Calculated properties

RPBE predicts that a (110) slab of Li7Sn2 intermetallic (Cmmm) (11.9 Å thick layer) (remark: doubtful: it includes the strain energy of another functional's geometry) has a surface formation energy of 0.95 J m⁻².

GFN1-xTB (tight binding) gives B6N3As2P (P31m) a cell volume per atom of 9.5 Å³ per atom.